Pd(111) (clean surface), surface Pd atom (bonded to H and 9 Pd; level with the adsorbate-free surface's top heavy atom; one of 6 alike) beside reacted AsH3 (split into As (on Pd) and 3 × H (on Pd)), adsorbate coverage of 0.95 per nm²
functional: RPBE ΔSCF on r2SCAN+rVV10 geometries
remark: its lab check passed, but had no case like this; other products may be lower
core-level Pd 3d5/2 binding energy (from the Fermi level, calibrated to one measured line): 335.07 eV
core-level Pd 3d5/2 binding-energy shift (relative to the substrate's own line): -0.01 eV